Computed values

We ran r2SCAN+rVV10 on W(110) on Ti-ended Ti2GaC(0001) (211 MAX structure) and found that its work of separation is 5.85 J/m², its work of adhesion (at most twice the metal's surface energy) is 5.85 J/m², its contact angle is 60.3 degrees and its spacing is 2.33 Å.
We ran r2SCAN+rVV10 with HSE06 band edges on orthorhombic CaTiO3 (010) on top of orthorhombic antiperovskite Ba3GeO (010) and found that its valence offset (film less substrate) is -3.60 eV and its conduction offset (film less substrate) is -0.256 eV.
When pyrochlore La2Hf2O7 is calculated with DFT-r2SCAN, the shear modulus is 95 GPa and the Young's modulus is 241 GPa.
We ran r2SCAN+rVV10 on tetragonal TiAl3 (001) on a tetragonal Cu2HgGeS4 (001) substrate (remark: this method failed a lab check: work of separation) and found that its work of separation is 2.21 J/m².
We ran r2SCAN+rVV10 with HSE06 band edges on a monoclinic NbSb2 (20-1) contact on orthorhombic YAlO3 (001) (remark: this method failed a lab check: a barrier's change between two metals on one substrate) and found that its electron barrier is 3.37 eV and its hole barrier is 3.99 eV.
When LiSr2ReN4 [P2_1/m] is calculated with r2SCAN+rVV10, the volume is 14.7 Å³ per atom.
When hexagonal Nb2AlC (0001) on an orthorhombic GeS (100) substrate is calculated with r2SCAN+rVV10 (remark: this method failed a lab check: work of separation), the work of separation is 2.73 J/m².
When Fm-3m KCl(100) on I-42d AgGaTe2(110), fit 2 is calculated with r2SCAN+rVV10, the work of separation is 0.183 J/m², the shortest distance across is 2.34 Å and the interface dipole is -0.962 eV.
When monoclinic Y2SiO5 (20-1) on top of hexagonal WSe2 (0001) is calculated with r2SCAN+rVV10 with HSE06 band edges, the valence offset (film less substrate) is -2.12 eV and the conduction offset (film less substrate) is 3.02 eV.
When Pm-3m Sr3SnO(110) on Fm-3m Cu(110), fit 2 is calculated with r2SCAN+rVV10, the work of separation is 1.29 J/m², the shortest distance across is 2.90 Å and the contact potential is -2.66 eV.
When the Sn0.125Ge0.875/Si0.46875Ge0.4375Sn0.09375 heterojunction, pseudomorphic on Ge0.9Sn0.1(001) is calculated with HSE06 + SOC, the electron barrier from the first layer into the second is -0.000457 eV, the hole barrier from the first layer into the second is 0.277 eV, the calculated first layer's gap is 0.280 eV and the calculated second layer's gap is 0.557 eV.
We ran r2SCAN+rVV10 with HSE06 band edges on a HfNBr/SnS van der Waals heterostructure and found that its electron barrier from the lower sheet into the upper is -1.11 eV.